Calculated properties

We ran harmonic transition-state theory on r2SCAN+rVV10//rev-vdW-DF2 on MoBr₄* → MoBr₃* + Br* on Mo(110) precovered with 10.7 NH/nm² (1.12 nm² cell) (remark: the same calculation in rev-vdW-DF2 missed its lab check on clean surfaces' barriers; may be too fast, as any rise to the separated fragments isn't counted) and found that its base-10 logarithm of the reaction probability per incident gas molecule at 300 °C, if not blocked by the layer is 0.0.

When (CH₃)₃CNH₂* → CH₃C(CH₂)(CH₃)NH₂* + H* on Ru(0001) precovered with 2.0 CH₂CHCHCH₂/nm² (1.02 nm² cell) is calculated with harmonic transition-state theory on r2SCAN+rVV10//rev-vdW-DF2 (remark: the same calculation in rev-vdW-DF2 missed its lab check on clean surfaces' barriers; any barrier to entering the layer is left out; may be too fast, as any rise to the separated fragments isn't counted), the base-10 logarithm of the reaction probability per incident gas molecule at 300 °C, if not blocked by the layer is -0.2.

When SiH₄* → SiH₃* + H* on Rh(211) precovered with 5.6 Cl/nm² (1.07 nm² cell) is calculated with harmonic transition-state theory on r2SCAN+rVV10//rev-vdW-DF2 (remark: the same calculation in rev-vdW-DF2 missed its lab check on clean surfaces' barriers; any barrier to entering the layer is left out; no saddle, as the path falls straight to the products; the slab's lower magnetic state isn't used), the base-10 logarithm of the reaction probability per incident gas molecule at 300 °C, if not blocked by the layer is -0.2.

When Ir(CH₂CHCH₂)₃* → Ir(CH₂CHCH₂)₂(CH₂CHCH)* + H* on Ir(111) precovered with 7.4 O/nm² (1.61 nm² cell) is calculated with harmonic transition-state theory on optB88-vdW//rev-vdW-DF2 (remark: the same calculation in rev-vdW-DF2 missed its lab check on clean surfaces' barriers; the barrier may be too low, as DFT didn't follow the whole path; any barrier to entering the layer is left out; may be too fast, as any rise to the separated fragments isn't counted), the base-10 logarithm of the reaction probability per incident gas molecule at 300 °C, if not blocked by the layer is -0.4.